Task: estimate the transition-state theory on r2SCAN+rVV10 result for the reaction O-H* + Hf(MeCp)2Me(OMe) → O-Hf(MeCp)2(OMe)* + CH4 (Hf(MeCp)2Me(OMe) = methoxo(methyl)bis(methylcyclopentadienyl)hafnium) on amorphous SiO₂ with 4.1×10¹⁴ OH/cm² (1.45 nm² cell, gas at 10 Pa) (remark: this method missed its lab check on sticking probabilities; a lower path may exist; one patch of a glass that a learned potential made; the reference surface relaxed to a lower form; the slab has a lower form; with estimated vibrations).
Answer: log10 of the net turnover frequency in s⁻¹ at 150 °C, neglecting competing reactions 3.4, log10 of the net turnover frequency in s⁻¹ at 250 °C, neglecting competing reactions 3.3, log10 of the net turnover frequency in s⁻¹ at 350 °C, neglecting competing reactions 2.2 and log10 of the net turnover frequency in s⁻¹ at 450 °C, neglecting competing reactions 1.4